Simulation summary

crystal & space group & system & method & average volume per atom [Å³ per atom] \\
\hline
cubic ordered InSe$_{0.75}$S$_{0.25}$ & Pm-3m & uniaxial strain ∥ [111]: +1.5% & PBEsol & 24 \\
rhombohedral Sr$_{2}$SiCO$_{6}$ & R32 & biaxially strained by +1% in the (0001) plane & PET-OMat-S (machine-learned potential) & 16 \\